Calculations on a nearest-neighbor Sc<sub>Si</sub>–V<sub>C</sub> pair in 4H-carborundum (on the hexagonal site of C and the quasi-cubic site of Si, net spin 1 μB at charge 0 and 0 μB at charge -1) with HISS (remark: the spin is unsure; such values missed their lab check) yield a vertical luminescence energy for conduction-band electron capture, initial defect charge 0 of 0.83 eV, an E<sub>opt</sub> (vertical), electron photoionization to the conduction band from charge -1 of 1.76 eV, a vertical transition energy for radiative hole capture, initial charge state -1 of 1.92 eV and a vertical absorption energy for exciting a valence band electron to the defect at charge 0 of 2.85 eV. With DD-PBE0 on HSE06 geometries, we obtain for a nearest-neighbor C<sub>N</sub>–V<sub>N</sub> pair in cubic boron nitride in F-43m, #216 (charge +1, spin 1/2, about Cs symmetry, nucleus: N with 4 B at 1.56 to 1.57 Å, 6.64 Å from the atom with the most spin) an isotropic hyperfine parameter A<sub>iso</sub> of ¹⁴N of 1.93 MHz, a dipolar hyperfine coupling T of ¹⁴N (A∥ = A<sub>iso</sub> + 2T) of 0.32 MHz, a ¹⁴N NQCC of -0.07 MHz and a site spin magnetisation (Voronoi-cell integration) of 0.005 electrons. Calculations on a nearest-neighbor S<sub>Ge</sub>–S<sub>Ge</sub> pair in α-germanium (in its lowest form at each charge) with DD-r2SCAN yield a relaxation volume for q = +2, E<sub>F</sub> at the VBM of 5.6 Å³, a relaxation volume for q = +2, E<sub>F</sub> at the CBM of 21.1 Å³, a ∂E^f/∂ε<sub>biax</sub>, (001) plane, tensile ε > 0, q = +2, E<sub>F</sub> = VBM of -33 meV/%, a strain sensitivity of the defect formation energy under [110] uniaxial tensile stress, signed minimum over orientations (q = +2, Fermi level at VBM) of -77 meV/% and a formation energy change per unit tensile strain under [110] uniaxial stress, highest value over orientations, q = +2, E<sub>F</sub> at the valence band maximum of 45 meV/%. Calculations on a C atom (bonded to 2 H and 2 C; C-C 1.51 to 1.52 Å) of intact adsorbed BuNH2 on bare W(110) (coverage 0.88 per nm²) with r2SCAN ΔSCF on r2SCAN+rVV10 geometries (remark: not checked against measurements) yield a core-level C 1s binding-energy shift (relative to C bonded to 2 H and 2 C in gaseous BuNH2, 1.52 and 1.53 Å from its heavy neighbours, after adding the adsorbate-free surface's work function) of -0.57 eV, an initial-state part of the C 1s shift (relative to C bonded to 2 H and 2 C in gaseous BuNH2, 1.52 and 1.53 Å from its heavy neighbours, after adding the adsorbate-free surface's work function) of 1.80 eV and a final-state (screening) part of the C 1s shift (relative to C bonded to 2 H and 2 C in gaseous BuNH2, 1.52 and 1.53 Å from its heavy neighbours, after adding the adsorbate-free surface's work function) of -2.37 eV. Calculations on a nearest-neighbor Be<sub>Al</sub>–Si<sub>Al</sub> pair in wurtzite aluminium nitride (charge 0, C1 symmetry) with RPBE at r2SCAN's lattice yield a mean Si–N distance (defect Si to 4 N neighbours) of 1.782 Å and a mean Be–N distance (defect Be to 3 N neighbours) of 1.794 Å. Calculations on aqueous H<sub>2</sub>O<sub>2</sub> with NH<sub>3</sub> oxidizing the Ge-Ge bond of the germanium model cluster GeH(GeH<sub>3</sub>)(OH)-GeH<sub>3</sub> (3 further explicit waters, etchant at 1 mol/L, its parts already together, an alternative to the lowest path found, multistep oxidation) with r2SCAN-D4/SMD//B3LYP-D4 (remark: this method missed its lab check; ωB97M-V's barriers for Ge and SiGe are far above those from measured etch rates) yield an activation free energy at 25 °C (largest rise from the reactants or any earlier minimum) of 63.8 kJ/mol. With HSE06-D3(BJ)//r2SCAN+rVV10 with a CCSD(T) cluster correction, we obtain for the reaction H(g) + NH2* → NH* + H2(g) (abstraction by a radical) at a surface C atom on otherwise hydrogen-terminated diamond(111) (a neighbouring C bears H, 0.88 nm² cell) (remark: not checked against measurements) an E<sub>ads</sub> before reaction (negative = bound) of 0.01 eV, an energy of reaction between isolated reactants and isolated products of -0.15 eV, a reaction energy from separated reactants to adsorbed products, before desorption of -0.21 eV and a product desorption energy of 0.06 eV. With r2SCAN+rVV10, we obtain for B-Y co-doped wurtzite AlN with 4.17% B and 4.17% Y on the cation sites (stress-free, one quasi-random Al44B2Y2N48 cell, lowest unconstrained path found for polarization reversal in 48 formula units) a transition-state cell volume normalized per cation site of 21.28 Å³, a c/a at the transition state of 1.596 and a calculated energy band gap (at the transition state) of 4.10 eV. Calculations on an In atom (bonded to 6 O; to 5 O without the defect; 3.44 Å from the defect) at interstitial H (charge -1; as a hydroxyl; nearest metals In at 2.6 Å, Zn at 2.8 Å, In at 2.8 Å, In at 2.9 Å and In at 3.0 Å) in a-InGaZnO (In:Ga:Zn = 3:1:1) with HSE06 on r2SCAN geometries (remark: such values missed their lab check, which had only other elements; a learned potential made the glass; it may ionize in a larger cell; metals trap two of the electrons, and in HSE06 such forms are almost never as stable as charge +1; includes a lasting rearrangement of the glass) yield a ¹¹⁵In C_Q of -199 MHz. Calculations on the Re<sub>Nb</sub> defect in body-centered cubic columbium with r2SCAN meta-GGA (remark: the same calculation in PBEsol missed its lab check) yield an isotropic elastic dipole (positive for lattice expansion) of -4.7 eV. Calculations on substitutional Ru on the Si sublattice at the Σ9 (221)[1-10] symmetric tilt boundary in fluorite CoSi<sub>2</sub> (2.36 solute atoms per nm²) with LAK + Landauer transport (remark: the same calculation in r2SCAN missed its lab check on pure metals' clean boundaries; may not be converged) yield an excess specific resistance relative to the clean boundary of 0.89 fΩ m², an area-specific resistance of 2.95 fΩ m², a mean probability of electron backscattering at the interface of 70.4 % and a Landauer conductance per unit area of 0.2388 ×10¹⁵ S/m². With ωB97M-V/SMD//B3LYP-D4 with 12 explicit outer waters and a learned potential's vibrations, we obtain for the aqueous conversion of [Pb(C2H7NO)(OH)(H2O)]⁺ (seesaw, singlet, ligand bound by 1 alcohol OH and 1 amine N, protonated at coordinated alcohol O) to [Pb(C2H6NO)(H2O)2]⁺ (seesaw, singlet, ligand bound by 1 alcohol O and 1 amine N) (balanced by liquid water; ligand, in any protonation state: ethanolamine) (remark: not checked against measurements; unsure by about 10 kJ/mol) a standard free energy change ΔG° at 25 °C of 20.0 kJ/mol. With PBE0-D3(BJ)//ωB97X-D3(BJ), we obtain for gaseous Nb(tBu)F4 (name: (tert-butyl)tetrafluoroniobium) (remark: not checked against measurements) a vertical ionization potential of 9.82 eV, a vertical electron affinity of 1.03 eV, an EA_ad of 1.58 eV and an anion VDE of 2.08 eV. With r2SCAN on r2SCAN+rVV10 geometries, we obtain for a C atom (in C5H13InNO; bonded to 2 H, C and In) of the adsorbed product of the step O-InMe(dmp)* + H2O → O-In(OH)(dmp)* + CH4 (earlier: InMe2(dmp) binds at O-H and loses Me as CH4; dmp = 3-dimethylaminopropyl) on hydroxylated (0001) surface of wurtzite ZnO with 5.6 bridging OH groups per nm² (coverage 0.92 per nm²) (remark: the slab has an unscreened polarization field; the product may have lower forms) a Bader atomic charge q(C) in the electronic ground state of -0.28 e, a C Bader charge (core-hole state, incl. hole charge) of -1.15 e and an adsorbate Bader electron gain in the core-hole state (overstates charge transfer) of 0.24. Calculations on a nearest-neighbor B<sub>Ga</sub>–B<sub>Ga</sub> pair in wurtzite gallium mononitride (charge +1, C1 symmetry, local vibrational mode: the 7th highest of 13 found about its light atoms, in a phonon gap) with r2SCAN meta-GGA (remark: further local modes may be missing) yield a fraction of the mode's kinetic energy on one N atom 1.60 Å from the defect B atom of 0.20, a fraction of the mode's kinetic energy on an N atom 1.65 Å from the defect's B (larger fraction of 2 such atoms) of 0.18, a fraction of the mode's kinetic energy on the defect B atom that is farther from its nearest N of 0.16, a fractional contribution to the mode's kinetic energy from the smaller contributor of 2 nitrogen atoms 1.65 Å from the defect's boron of 0.15 and a fraction of the mode's kinetic energy on one N atom 1.66 Å from the defect B atom of 0.14. With DFT-LDA, we obtain for orthorhombic antipolar Hf<sub>0.5</sub>Zr<sub>0.5</sub>O<sub>2</sub> (space group No. 61, Pbca) containing barium on 3.12% of its cation sites and charge-balancing oxygen vacancies on 1.56% of its O sites (clamped to the polar phase's (001) plane at 0% biaxial strain, in its own lowest orientation, one quasi-random Zr16Hf15BaO63 cell) (remark: not checked against measurements) a total energy difference with respect to the Pca2_1 ferroelectric film of -14.5 meV per formula unit. Calculations on AlHI* dissociation to AlH* + I* on the IrAl(110) surface exposing both Al and Ir with harmonic transition-state theory on rev-vdW-DF2 (remark: this method missed its lab check on barriers) yield a log10 of the backward rate constant in site⁻¹ s⁻¹ at 300 °C and unit coverages of 8.0. Calculations on the Si-N bond-breaking reaction in wet etching of silicon nitride (modeled as a Si(OH)3-NHSi(OH)3 cluster) by aqueous OH⁻ with N(CH3)4⁺ (3 further explicit waters, etchant at 1 mol/L, its parts already together, associative path) with PBE0-D3(BJ)/SMD//B3LYP-D4 (remark: this method missed its lab check) yield a ΔG of the reactant complex vs. separated reactants (25 °C) of -32.3 kJ/mol, a relative Gibbs energy of TS1 (Si-O bond forming and H transfer, 25 °C, separated reactants taken as zero) of 13.2 kJ/mol, a Gibbs energy change from the separated reactants to the first intermediate (adduct) at 25 °C of 3.7 kJ/mol, a Gibbs free energy of the second transition state (H transfer) relative to the separated reactants at 25 °C of 21.4 kJ/mol, a G(INT2, adduct) − G(separated reactants) at 25 °C of -24.1 kJ/mol and a ΔG(TS3, Si–N cleavage) vs. separated reactants at 25 °C of -16.5 kJ/mol. Calculations on CFO* dissociation to CF* + O* at the (100) surface of rhodium with harmonic transition-state theory on optB88-vdW//rev-vdW-DF2 (remark: the same calculation in rev-vdW-DF2 missed its lab check on barriers) yield a log10 of the forward rate constant in s⁻¹ at 200 °C of 2.0, a log10 of the forward rate constant in s⁻¹ at 300 °C of 3.9, a log10 of the forward rate constant in s⁻¹ at 400 °C of 5.3 and a log10 of the backward rate constant in site⁻¹ s⁻¹ at 300 °C and unit coverages of 2.7. Calculations on the reaction OH* → H* + O* on Ru/Si-terminated CsCl-type RuSi(110) precovered with 12.3 Si per nm² (0.97 nm² cell) with RPBE//rev-vdW-DF2 yield a transition-state energy relative to the adsorbed reactant of 0.74 eV, a reverse activation energy relative to the separately adsorbed products of 1.85 eV and a change in transition-state energy from the clean surface, with both energies relative to the gas of -1.13 eV. With transition-state theory on ωB97M-V//r2SCAN+rVV10 with a CCSD(T) cluster correction, we obtain for the ligand transfer F* + CH3OH → OCH3* + HF, which hands OCH3 to a top Si atom (originally bonded to 3 O and 1 F) on alpha-cristobalite SiO<sub>2</sub> (101) surface bearing 4.9 F per square nanometre (1.63 nm² cell) (remark: r2SCAN+rVV10 missed its lab check on barriers) a log10 of the reaction rate per free site (s⁻¹) from the gas at 1 Torr and 150 °C of -9.7, a log10 of the reaction rate per free site (s⁻¹) from the gas at 1 Torr and 250 °C of -7.6, a log10 of the reaction rate per free site (s⁻¹) from the gas at 1 Torr and 350 °C of -6.2, a log10 of the surface reaction rate constant in s⁻¹ at 150 °C, from the adsorbed state of -3.6, a log10 of the surface reaction rate constant in s⁻¹ at 250 °C, from the adsorbed state of -0.7 and a log10 of the surface reaction rate constant in s⁻¹ at 350 °C, from the adsorbed state of 1.3. With CCSD(T)//ωB97X-D3(BJ), we obtain for the gas-phase dissociative ionization e⁻ + WCp(NO) → W(NO) + Cp⁺ + 2 e⁻ (remark: not checked against measurements; some of this molecule's thresholds have a large triples correction; a ground state's spin is unsure) a minimum energy thermochemically required for the reaction at 0 K of 12.72 eV. With r2SCAN+rVV10, we obtain for Cu adatom on monolayer WS<sub>2</sub>, biaxial tensile strain ε = 3%, single-adatom limit a shortest interatomic distance to S at the equilibrium adsorption site (lowest in energy) of 2.24 Å, a Δz from the clean surface's topmost atom, at the most stable binding site of 1.17 Å, a q<sub>Bader</sub> at the most stable adsorption site of 0.45 e and an absolute Hirshfeld spin moment of the adatom at its most stable site of 0.24 Bohr magnetons. Calculations on the protolysis reaction Ga(CH3)3(g) + (CH3)2NNH2(g) → Ga(CH3N(CH3)NH)(CH3)2(g) + CH4(g) with ωB97M-V//ωB97X-D3(BJ) yield a transmission coefficient κ (Eckart tunneling, highest TS, 100 °C) of 6.4, a transmission coefficient κ (Eckart tunneling, highest TS, 200 °C) of 2.9, a transmission coefficient κ (Eckart tunneling, highest TS, 300 °C) of 2 and a transmission coefficient κ (Eckart tunneling, highest TS, 400 °C) of 1.6.